Computed values

- Ti3C2Si [P63/mmc]: PBEsol+DMFT maximum dynamically screened moment of a d shell in the paramagnetic state 0.029 Bohr magnetons, maximum instantaneous local moment of a d shell 1.544 Bohr magnetons, m*/m_band 1.088
- MnP-type palladium monosilicide, -2.4% [001] uniaxial strain: PBEsol+DMFT maximum dynamically screened moment of a d shell in the paramagnetic state 0.000 Bohr magnetons, maximum instantaneous local moment of a d shell 0.780 Bohr magnetons, m*/m_band 1.012